Within PBEsol on HSE06 geometries, a pair made of a Si vacancy and a H interstitial in 4H-SiC (4H polytype, charge 0, spin 3/2, on the hexagonal site of Si, about C3v symmetry, nucleus: C with 1 H at 1.11 Å and 3 Si at 1.87 Å, 3.34 Å from the atom with the most spin) (remark: a state with opposed spins is lower; not HSE06's ground state) is found to have an isotropic HFCC for ¹³C of 4.69 MHz, a dipolar part of the ¹³C hyperfine interaction, (A∥ − A<sub>iso</sub>)/2 of 1.59 MHz and a net unpaired spin inside the atomic Voronoi polyhedron of 0.044 electrons.